First-principles data

Task: estimate the DFT-PBEsol result for ordered PtGe0.5Si0.5 (Pmn21) (at 5 GPa).
Answer: longest Si bond length in the first coordination shell 2.579 angstrom and volume change -2.560 %